When substitutional Ni on the Pd site (Ni_Pd) in La2FePdO6 [#148] (1 in 4) is calculated with r2SCAN+rVV10 (remark: not the ground state), the DOS near E_F (about ±0.4 eV) is 0.152 states/eV per atom, the spin polarisation near the Fermi level is -62.31 %, the net magnetic moment of the simulation cell (spin only) is 19.97 Bohr magnetons and the largest atomic spin magnetic moment is 3.814 Bohr magnetons.
We ran r²SCAN on the MnAl6Si2(10-10) surface [#189] (5.9 Å film) and found that its DOS near E_F (about ±0.2 eV) is 0.334 states/eV per atom and its largest atomic spin magnetic moment is 1.751 Bohr magnetons.
When ordered LaRuIrAs0.5P1.5 [#5] is calculated with OFR2 (remark: doubtful: it includes the strain energy of another functional's geometry), the energy of mixing ΔE_mix (reference states: LaRuIrAs2 and LaRuIrP2, both in space group I-4m2) is -1.952 meV per atom.
We ran OFR2 on Ge substituting for P (next to 1 Ga and 3 In) in InGa2P3 [Pmn21] (1 in 12) and found that its substitution energy is 1.47 eV.
We ran GGA-PBEsol on the silicon disulfide(110) surface [#33] (13.9 Å film) and found that its electron affinity χ is 5.00 eV.
When ordered Pd2PtAl0.5In0.5 [#139] is calculated with r²SCAN, the ρ is 12.96 g/cc, the ⟨d_NN⟩ is 2.788 Å, the unit cell dimension a is 5.581 Å, the c-axis lattice parameter is 7.877 Å, the mean nearest-neighbour (NN) distance of palladium for a coordination number of 12 is 2.789 Å and the mean nearest-neighbour (NN) distance of platinum for a coordination number of 12 is 2.789 Å.
When the ordered IrIn0.5Ga0.5(110) surface [#123] (10.5 Å film) is calculated with MACE-MPA-0 (machine-learned potential), the γ_surf is 1.36 J/m2.
When the Rb2NbF2Br4(110) surface [#12] (5.9 Å film) is calculated with GGA-PBEsol, the γ_surf is 0.06 J/m2.
When a neutral Rh-on-Pd antisite in RhPd2In4 [I4/mmm] (28-atom cell, from the pure elements) is calculated with GGA-PBEsol, the ΔE_f is 0.14 eV.
We ran GGA-PBEsol on a thin (110)-oriented layer of ordered Hf0.5Zr0.5Ag (about 7 Å thick, with Lu for the outermost Zr) and found that its ⟨d_NN⟩ is 2.803 Å, its vertical height h between the lowest and highest atoms is 4.987 Å and its first-neighbor distance from a substitutional site to the film's host atoms is 2.863 Å.
When the scandium(III) telluride(100) surface [#70] (6.1 Å film) is calculated with GGA-PBEsol, the calculated min. direct gap is 0.308 eV.
We ran LDA on the CaCoMnGe2(100) surface [#119] (3.9 Å film) and found that its DOS near E_F (about ±0.2 eV) is 0.809 states/eV per atom, its spin polarisation near the Fermi level is -19.91 % and its largest atomic spin magnetic moment is 3.053 Bohr magnetons.
When substitutional Bi on the Sc site (Bi_Sc) in ScHCl [#166] (1 in 8) is calculated with rev-vdW-DF2, the DOS near E_F (about ±0.4 eV) is 0.192 states/eV per atom.
When a neutral Cu-site vacancy (V_Cu) in CsCuCdSe2 [#12] (30-atom cell, from the pure elements) is calculated with GGA-PBEsol, the ΔE_f is 0.88 eV.
We ran r²SCAN on substitutional Cu on the Co site (Cu_Co) in CsCl-type cobalt monosilicide [#221] (1 in 16) and found that its substitution energy is 1.94 eV.
When a neutral S-site vacancy (V_S) (site 1 of 3) in Pb6S5Se [#164] (36-atom cell) is calculated with DD-r2SCANH, the calculated widest gap in the density of states around E_F is 0.613 eV and the calculated gap between the highest occupied and lowest unoccupied levels is 0.613 eV.
When a neutral Se antisite on the S site (Se_S) (site 2 of 2) in ordered ZnS0.5Se0.375Te0.125 [#25] (32-atom cell, from the pure elements) is calculated with PET-MAD-S 1.6 (machine-learned potential), the ΔE_f is 0.25 eV.
We ran PBEsol+SOC on the B1 americium phosphide(110) surface (11.9 Å film) and found that its DOS near E_F (about ±0.2 eV) is 1.859 states/eV per atom, its largest atomic spin magnetic moment is 5.950 Bohr magnetons and its largest orbital moment magnitude on any atom is 1.200 Bohr magnetons.
We ran PET-OMat-S+D3(BJ) (machine-learned potential) on the neutral Cu interstitial (Cu_i) in Zn7Se6Te [#44] (28-atom cell, from the pure elements) and found that its ΔE_f is 1.91 eV.
When the (10-10) surface of Nb4W3Mo2 [P-3m1] (11.7 Å film) is calculated with r2SCAN+SOC (remark: doubtful: it includes the strain energy of another functional's geometry), the γ_surf is 3.22 J/m2.
We ran HSEsol on substitutional Eu on the Sr site (Eu_Sr) (next to 2 Pd and 10 Sn) in Sr2PdSn3 [#69] (12.5% Eu) and found that its DOS near E_F (about ±0.4 eV) is 0.368 states/eV per atom, its spin polarisation near the Fermi level is -0.38 %, its net magnetic moment of the simulation cell (spin only) is 7.073 Bohr magnetons and its largest atomic spin magnetic moment is 7.005 Bohr magnetons.
When substitutional Ag on the Ge site (Ag_Ge) (6-fold site) in Al6Ge5 [#167] (1 in 20) is calculated with r²SCAN, the unit cell dimension a is 11.39 Å, the c-axis lattice parameter is 11.78 Å, the average distance from the dopant site to its 6 nearest neighbors is 2.589 Å and the relative change in volume per atom is 0.074 %.
When substitutional Al on the Si site (Al_Si) in copper metasilicate [#51] (8.33% Al) is calculated with HLE17 (remark: not the ground state), the net magnetic moment of the simulation cell (spin only) is 10.98 Bohr magnetons and the largest atomic spin magnetic moment is 0.616 Bohr magnetons.
When Ga4AlAs3Sb2 [R3m] is calculated with GGA-PBEsol, the K_0 is 60 GPa.
We ran r²SCAN on a neutral Ti antisite on the Al site (Ti_Al) (site 1 of 3) in TiCu2Al3 [#6] (24-atom cell) and found that its average outward relaxation of the first-neighbor shell around the defect is 0.006 Å and its largest host-atom relaxation distance is 0.088 Å.
Experimentally, bulk USn3 (Pm-3m) has a band gap of 0 eV (a metal, no gap). We ran r²SCAN on the USn3(111) surface [#221] (10.5 Å film) (remark: not the ground state) and found that its calculated energy gap is 0.00 eV.
We ran AM05 on substitutional Ge on the N site (Ge_N) (6-fold site) in wurtsalt ZnZrN2 [#156] (1 in 18) and found that its calculated gap between the highest occupied and lowest unoccupied levels is 0.104 eV.
When Cs2Ca2H2Cl3F [Fmmm] is calculated with HSE (remark: doubtful: the cell and its end members may not have kept one structure), the energy of mixing ΔE_mix (reference states: CsCaHF2 and CsCaHCl2, both in space group P4/mmm) is 25.26 meV per atom.
We ran HSE on the CsYSnCl6(11-20) surface [#149] (3.6 Å film) and found that its electron affinity χ is 3.00 eV.
We ran HSE on a neutral B interstitial in Ti3MoSi4 [Cmc21] (32-atom cell, from the pure elements) (remark: doubtful: it includes the strain energy of another functional's geometry) and found that its ΔE_f is 1.12 eV.
We ran GGA-PBEsol on the Ti3Pt2PdZn2Al(010) surface [#38] (19.3 Å film) and found that its DOS near E_F (about ±0.2 eV) is 0.767 states/eV per atom.
When substitutional Cd on the Nb site (Cd_Nb) in Nb3Te4 [#176] (1 in 18) is calculated with HSE, the DOS near E_F (about ±0.4 eV) is 0.224 states/eV per atom.